hybrid DFT (HSE06) predicts that La2NpO6 [#12] has a calculated minimum direct energy gap of 2.43 eV.
hybrid DFT (HSE06) predicts that Sr(BF4)Br [Pmn21] has a calculated minimum direct energy gap of 6.24 eV and a calculated fundamental gap including spin–orbit effects of 6.08 eV.
hybrid DFT (HSE06) gives C12H14Cl2 [P21/c] a calculated minimum direct energy gap of 3.06 eV and a calculated fundamental gap including spin–orbit effects of 2.93 eV.
hybrid DFT (HSE06) gives Ce2SCl4 [#15] a calculated minimum direct energy gap of 4.12 eV.
hybrid DFT (HSE06) gives Al4CO4 [#36] a calculated minimum direct energy gap of 5.31 eV and a calculated fundamental gap including spin–orbit effects of 5.18 eV.
hybrid DFT (HSE06) predicts that MgV2O6 [#15] has a calculated minimum direct energy gap of 4.49 eV and a calculated fundamental gap including spin–orbit effects of 4.44 eV.
hybrid DFT (HSE06) predicts that RbCaCrO4 [P21/m] has a calculated minimum direct energy gap of 2.27 eV.
hybrid DFT (HSE06) predicts that NaS2 [#122] has a calculated minimum direct energy gap of 3.18 eV and a calculated fundamental gap including spin–orbit effects of 3.09 eV.
hybrid DFT (HSE06) predicts that C19H11NO2RuS [#2] has a calculated minimum direct energy gap of 3.24 eV and a calculated fundamental gap including spin–orbit effects of 3.22 eV.
hybrid DFT (HSE06) predicts that CsOsF6 [#148] has a calculated minimum direct energy gap of 3.83 eV.
hybrid DFT (HSE06) predicts that C24H24FeN6O2Se2 [#2] has a calculated minimum direct energy gap of 2.41 eV.
GW (G₀W₀@r²SCAN) predicts that Si2Se3S [Cm] has a calculated minimum direct energy gap of 4.07 eV, a QP renormalization factor Z_VBM of 0.78, a Z_CBM of 0.80, a calculated fundamental gap including spin–orbit effects of 3.81 eV and a calculated smallest direct gap including spin–orbit coupling (SOC) of 4.07 eV.
hybrid DFT (HSE06) predicts that YbAgO2 [#166] has a calculated minimum direct energy gap of 3.99 eV.
hybrid DFT (HSE06) predicts that C8H17NO2 [#4] has a calculated minimum direct energy gap of 6.77 eV and a calculated fundamental gap including spin–orbit effects of 6.72 eV.
hybrid DFT (HSE06) gives BaAgInTe3 [P21/m] a calculated minimum direct energy gap of 1.02 eV, a calculated fundamental gap including spin–orbit effects of 0.86 eV and a calculated smallest direct gap including spin–orbit coupling (SOC) of 0.86 eV.
hybrid DFT (HSE06) gives InRh5S8 [#216] a calculated minimum direct energy gap of 0.85 eV.